First-principles data

Formula  Symmetry  Theory  Result
I1 Se1 U1  Pmmn, orthorhombic  r2SCAN+rVV10  mean Bader charge (U) 1.85 e; mean Bader charge (Se) -1.22 e; mean Bader charge (I) -0.63 e
Na8 Sb4 Si1  Fd-3m, cubic  r2SCAN+rVV10  mean Bader charge (Na) 0.80 e; mean Bader charge (Si) 0.02 e; mean Bader charge (Sb) -1.61 e